First-principles data

When the (0001) surface plane of Ru3Ir (P63/mmc, no. 194) (film thickness 8.6 Å) is calculated with PBEsol, the E_surf is 3.00 J/m2.
When the (11-20) surface plane of KTiS2 (R3m, no. 160) (film thickness 7.1 Å) is calculated with r2SCAN, the E_surf is 0.32 J/m2.
We ran vdW-DF2 on the (11-20) surface plane of Y2TeS (P63/mmc, no. 194) (film thickness 8.0 Å) (remark: doubtful: it includes the strain energy of another functional's geometry) and found that its E_surf is 0.84 J/m2.
We ran PET-MAD-S 1.6 (machine-learned potential) on the (100) surface plane of HfTa2Ge2 (P4/mbm, no. 127) (film thickness 3.5 Å) and found that its E_surf is 2.42 J/m2.
When the (10-10) surface plane of Y3MnAl3Ge2 (P-62m, no. 189) (film thickness 17.9 Å) is calculated with HSE06 (remark: not the ground state; doubtful: it includes the strain energy of another functional's geometry), the E_surf is 1.25 J/m2.
We ran EAM (force field) on the (0001) surface plane of Mg3Au2Ag2 (R-3m, no. 166) (film thickness 6.7 Å) and found that its E_surf is 1.10 J/m2.
We ran optB86b-vdW on the (111) surface of α′-Ag3In (Pm-3m) (7.2 Å film) (remark: doubtful: it includes the strain energy of another functional's geometry) and found that its E_surf is 0.89 J/m2.
When the (001) surface plane of VCr2 (I4/mmm, no. 139) (film thickness 12.9 Å) is calculated with r2SCAN (remark: doubtful), the E_surf is 2.45 J/m2.
We ran r2SCAN on the (100) surface plane of RbLiZnO2 (C2/m, no. 12) (film thickness 14.3 Å) and found that its E_surf is 0.63 J/m2.
When the (11-20) surface of MgCd2SSe2 (P3m1) (7.8 Å film) is calculated with HISS+SOC (remark: doubtful: it includes the strain energy of another functional's geometry), the E_surf is 0.54 J/m2.
We ran HISS on the (101) surface plane of Ta4IrCo (P4/mcc, no. 124) (film thickness 9.8 Å) (remark: doubtful: it includes the strain energy of another functional's geometry) and found that its E_surf is 3.01 J/m2.
We ran r2SCAN on the (100) surface plane of HfPdGa2 (Pnma, no. 62) (film thickness 16.3 Å) and found that its E_surf is 1.87 J/m2.
We ran HSE06 on the (110) surface plane of Zr4TiIn5 (P4/mmm, no. 123) (film thickness 4.4 Å) (remark: doubtful: it includes the strain energy of another functional's geometry) and found that its E_surf is 1.43 J/m2.
We ran MACE-MPA-0 (machine-learned potential) on the (110) surface plane of YTi2Ru3 (P4/mmm, no. 123) (film thickness 4.4 Å) and found that its E_surf is 1.70 J/m2.
We ran SOGGA on the (110) surface plane of HfZr4Zn (P4/mmm, no. 123) (film thickness 8.9 Å) (remark: doubtful: it includes the strain energy of another functional's geometry) and found that its E_surf is 1.77 J/m2.
When the (10-10) surface of Ba2Cu6P3 (P-62m) (13.3 Å film) is calculated with HSE06 (remark: doubtful: it includes the strain energy of another functional's geometry), the E_surf is 0.55 J/m2.
We ran PBEsol on the (100) surface plane of VGa3 (I4/mmm, no. 139) (film thickness 7.4 Å) and found that its E_surf is 1.66 J/m2.
We ran optB86b-vdW on the (101) surface plane of YAuBi2 (P4/nmm, no. 129) (film thickness 8.3 Å) (remark: doubtful: it includes the strain energy of another functional's geometry) and found that its E_surf is 0.79 J/m2.
When the (110) surface of Ti2NbCN2 (I4/mmm) (8.6 Å film) is calculated with r2SCAN+D3(BJ)-ATM, the E_surf is 1.71 J/m2.
We ran HISS on the (010) surface plane of Sc2HfNiCu2Al3 (Amm2, no. 38) (film thickness 6.0 Å) (remark: doubtful: it includes the strain energy of another functional's geometry) and found that its E_surf is 1.89 J/m2.
We ran PET-OMat-S (machine-learned potential) on the (10-11) surface plane of Au4Zn (R-3m, no. 166) (film thickness 5.0 Å) and found that its E_surf is 0.66 J/m2.
When the (100) surface plane of LaO2 (Immm, no. 71) (film thickness 11.1 Å) is calculated with r2SCAN, the E_surf is 1.24 J/m2.
When the (10-10) surface plane of Cu5In (P-62m, no. 189) (film thickness 4.0 Å) is calculated with HISS (remark: doubtful: it includes the strain energy of another functional's geometry), the E_surf is 1.43 J/m2.
When the (010) surface plane of MoPd5 (Cmmm, no. 65) (film thickness 17.4 Å) is calculated with PET-MAD-S 1.6 (machine-learned potential), the E_surf is 1.48 J/m2.